MnAl [Pm-3m] (-0.5% biaxial strain in the (110) plane) was studied in r2SCAN-L, where its V/N equals 13 Å^3/atom.
Nb2Se3 [P21/m] ((100) plane strained biaxially by +3.6%, remaining dimensions unchanged) was studied in GGA-PBEsol, where its mean density of states in a window of roughly ±0.2 eV centred on EF equals 0.560 states/eV per atom, its strain-induced change in total energy equals 27.87 meV atom⁻¹ and its average in-plane stress (σxx + σyy)/2 (tensile > 0) equals 5.994 GPa.
Hf4NbC3N2 [R-3m] was studied in SevenNet-0 (machine-learned potential), where its ΔEf equals -1.3 eV/atom.
Within GGA-PBEsol, Ca4As2HBr [R3m] (R3m ordering, 30% unlike pairs) (remark: doubtful: the cell's symmetry or starting geometry may have kept it from a lower structure) is found to have a ΔE relative to the R-3m ordered structure (40% unlike pairs) of 105.2 meV atom⁻¹.
Within HSE, Ti3SiGe [Cmcm] is found to have a computed energy band gap of 0.0 eV.
Within PET-OMat-S (machine-learned potential), Pb2Mg3SnS6 [P3m1] is found to have an elastic constant C44 of 44.38 GPa, a νH of 0.258, a speed of sound (longitudinal, polycrystalline) of 4.596 km/s, a transverse acoustic velocity vT in polycrystalline form of 2.624 km/s and a ΘD (elastic) of 310.3 K.
BiSbS4 [P1] (P1 ordering, 50% unlike pairs) was studied in rev-vdW-DF2, where its relative energy vs. Cm ordering equals 1.259 meV atom⁻¹.
La2TiGeO7 [Cmc21] was studied in r²SCAN, where its V/N equals 12 Å^3/atom.
Within GGA-PBEsol, Sr2AgAuBi2 [P-4m2] is found to have an elastic constant C33 of 81.35 GPa, an elastic constant C44 of 18.71 GPa, a νH of 0.309, a speed of sound (longitudinal, polycrystalline) of 2.999 km/s, a transverse acoustic velocity vT in polycrystalline form of 1.575 km/s and a ΘD (elastic) of 170.0 K.
Within r²SCAN, MnFe4Pt3Pd4 [Pmmm] (remark: not the ground state) is found to have a mean density of states in a window of roughly ±0.4 eV centred on EF of 0.650 states/eV per atom, a degree of spin polarisation around EF of -49.93 % and a largest local magnetic moment (spin contribution) of 3.958 μ_B.
Within rVV10, C18H14O2Se2 [P-1] (+0.75% biaxial strain in the (010) plane) is found to have a V/N of 11 Å^3/atom.
Within Stillinger-Weber (force field), ordered Cd0.25Hg0.75Te [I-42m] (-1% isotropic strain within the (100) plane) is found to have a strain-induced change in total energy of 1.110 meV atom⁻¹ and an average in-plane stress (σxx + σyy)/2 (tensile > 0) of -0.530 GPa.
HfNiSi3 [Cmmm] was studied in BEEF-vdW, where its V/N equals 15 Å^3/atom.
Within r²SCAN, InAl3SbAs3 [P3m1] (at the lattice parameters of GaAl3SbAs3) is found to have a ⟨dNN⟩ of 2.469 Å and a mean bond length between the In site and its 4 nearest neighbours of 2.566 Å.
Within HSE, MnCo4Pd4 [I4/mmm] (at the lattice parameters of MnCo4Ni4) is found to have a net magnetic moment μ of 1.4 μB per atom.
Within TM, FePtPd3Ir3 [Pmm2] (↑↑ spin arrangement) is found to have a net magnetic moment μ of 0.4 μB per atom.